Simulation summary

With DFT-PBEsol, we obtain for ZnPbGeSe₄ (I-4, #82) a theoretical smallest direct gap of 1.059 eV.